Computed values

formula, case, functional, remark, energy as a hydroxyl beside two trapped electrons less that as a hydride (charge -1) [eV]
interstitial H in amorphous In-Sc oxide (In:Sc = 5:1), mean over sites, DD-PBE0, "a learned potential made the glass; not checked against measurements; some of its traps are shallow in r2SCAN, and may ionise in a larger cell", -0.40
interstitial H in amorphous In-Ga-Sn oxide (In:Ga:Sn = 4:1:1), mean over sites, HSE06 (relaxed in HSE06), "a learned potential made the glass; not checked against measurements; some of its traps are shallow in r2SCAN, and may ionise in a larger cell", -0.64
H at an interstitial site of a-InGaSnZnO (In:Ga:Sn:Zn = 2:1:1:2), average over sites, r2SCAN meta-GGA, "a learned potential made the glass; not checked against measurements; some of its traps are shallow in r2SCAN, and may ionise in a larger cell", -0.49